beta-HgS (F-43m)
functional: DFT-PBEsol
VRH shear modulus G: 15.89 GPa
VRH Young's modulus: 43.81 GPa
energy relative to the P63mc (form 1) phase: -2.03 meV atom⁻¹
Poisson's ratio (Hill): 0.379
longitudinal sound velocity v_l (polycrystalline): 3.279 km s⁻¹
polycrystalline transverse sound velocity: 1.449 km s⁻¹
experiment: HgS (cinnabar, P3121): longitudinal speed of sound = 2.4 km/s, transverse speed of sound = 1.27 km/s

FeCoNi2 (C2/m)
functional: SevenNet-l3i5 (machine-learned potential)
VRH shear modulus G: 80.61 GPa
VRH Young's modulus: 210.7 GPa
Poisson's ratio (Hill): 0.307
longitudinal sound velocity v_l (polycrystalline): 5.707 km s⁻¹
polycrystalline transverse sound velocity: 3.011 km s⁻¹
Debye characteristic temperature from elastic data: 452.9 K

AgAl3 (Pm-3m, No. 221), on the lattice of CuAl3
functional: PET-MAD-S 1.6 (machine-learned potential)
VRH shear modulus G: 57.79 GPa
VRH Young's modulus: 154.4 GPa
C11: 238.7 GPa
C12: 115.5 GPa
C44: 55.39 GPa
Poisson's ratio (Hill): 0.336

Ca4HfO6 (R-3c, No. 167)
functional: SevenNet-0 (machine-learned potential)
VRH shear modulus G: 37.44 GPa
VRH Young's modulus: 98.11 GPa
C11: 119.2 GPa
C12: 68.21 GPa
C13: 47.39 GPa
C33: 227.5 GPa

Sr2TiNbO6 (Fm-3m)
functional: MACE-MPA-0 (machine-learned potential)
VRH shear modulus G: 89.26 GPa
VRH Young's modulus: 227.8 GPa
C11: 313.6 GPa
C12: 97.26 GPa
C44: 78.49 GPa
Poisson's ratio (Hill): 0.276

TaVO4 (P2_1/c, No. 14)
functional: MACE-MPA-0 (machine-learned potential)
VRH shear modulus G: 92.86 GPa
VRH Young's modulus: 241.5 GPa
Poisson's ratio (Hill): 0.300
longitudinal sound velocity v_l (polycrystalline): 6.771 km s⁻¹
polycrystalline transverse sound velocity: 3.617 km s⁻¹
Debye characteristic temperature from elastic data: 532.4 K

CoVO4 (Cmmm)
functional: SevenNet-0 (machine-learned potential)
VRH shear modulus G: 25.90 GPa
VRH Young's modulus: 71.95 GPa

HfSnS4 (Imma, No. 74)
functional: PET-OMAD-S (machine-learned potential)
VRH shear modulus G: 29.09 GPa
VRH Young's modulus: 71.34 GPa
Poisson's ratio (Hill): 0.226
longitudinal sound velocity v_l (polycrystalline): 3.978 km s⁻¹
polycrystalline transverse sound velocity: 2.366 km s⁻¹
Debye characteristic temperature from elastic data: 275.6 K

W2AuAl5 (P4/mmm, No. 123)
functional: EAM (force field)
VRH shear modulus G: 25.93 GPa
VRH Young's modulus: 72.19 GPa
C11: 147.8 GPa
C12: 123.3 GPa
C13: 95.47 GPa
C33: 112.5 GPa

cubic Laves phase LaAl2
functional: PET-OMat-S (machine-learned potential)
VRH shear modulus G: 47.41 GPa
VRH Young's modulus: 113.5 GPa
C11: 139.2 GPa
C12: 24.21 GPa
C44: 41.67 GPa
Poisson's ratio (Hill): 0.197
experiment: C11 = 144 GPa

CdBe4S5 (R3m, No. 160)
functional: PET-MAD-S 1.6 (machine-learned potential)
VRH shear modulus G: 47.65 GPa
VRH Young's modulus: 120.0 GPa
C11: 145.0 GPa
C12: 49.25 GPa
C13: 39.73 GPa
C33: 206.7 GPa

ordered In0.5Sc0.5N (Pna2_1, No. 33)
functional: PET-MAD-S 1.6 (machine-learned potential)
VRH shear modulus G: 47.88 GPa
VRH Young's modulus: 128.3 GPa
energy difference ΔE with respect to the P3m1 phase: 3.30 meV atom⁻¹
Poisson's ratio (Hill): 0.339
longitudinal sound velocity v_l (polycrystalline): 6.153 km s⁻¹
polycrystalline transverse sound velocity: 3.034 km s⁻¹